Calculated properties

| crystal | symmetry | case | method | WF [eV] | expt. |
|---|---|---|---|---|---|
| tetragonal niobium copper silicide Nb₄CuSi(100) | P4/mcc | - | r²SCAN | 4.1 | - |
| orthorhombic Sc-Zr-Ga compound Sc₅Zr₅Ga₆(110) | Amm2 | - | r²SCAN | 3.9 | - |
| Tl | P63/mmc | (11-21) surface | r2SCAN+rVV10 | 3.6 | Tl (P63/mmc): work function 3.84 eV (contact potential difference) |
| orthorhombic Fe-Ir compound Fe₅Ir₇(061) | Cmmm | - | r²SCAN | 5.1 | - |
| NaCl-type lutetium monotelluride(100) | - | - | r2SCAN+rVV10 | 3.4 | - |
| cubic W-Ru-Zn compound WRu₂Zn(110) | Fm-3m | - | r²SCAN | 4.8 | - |
| tetragonal Ti-Ga compound Ti₂Ga₅(110) | P4/mbm | - | r²SCAN | 4.6 | - |
| rhombohedral Ce-Fe-Ru compound Ce₂FeRu₃(11-20) | R-3m | - | r2SCAN+rVV10 | 3.6 | - |